Computed values

- Al$_3$AgLa$_2$ (space group P6$_3$/mmc, hexagonal): DFT-r2SCAN ρ × λ (worst axis) 23.8 ×10⁻¹⁶ Ω m²
- VFe$_2$O$_4$ (space group C2/m, monoclinic): r2SCAN+U main component V$_{zz}$ of the EFG tensor at V 7.12 ×10²¹ V/m², EFG asymmetry parameter η at the V site 0.88, absolute value of eQV_zz/h at the vanadium nucleus 8.95 MHz, highest V NQR frequency 1.76 MHz
- C$_2$H$_3$Cd$_2$N$_3$O$_5$S (space group C2/c, monoclinic): r2SCAN+rVV10 ⟨V$_{Bader}$⟩(Cd) 14.7 Å3, ⟨V$_{Bader}$⟩(C) 8.5 Å3, ⟨V$_{Bader}$⟩(O) 15.1 Å3, ⟨V$_{Bader}$⟩(N) 13.1 Å3, ⟨V$_{Bader}$⟩(H) 5.2 Å3, ⟨V$_{Bader}$⟩(S) 3.5 Å3
- GaIr$_3$La$_6$ (space group P2$_1$/m, monoclinic): DFT-r2SCAN atomic volume 30.0 Å^3/atom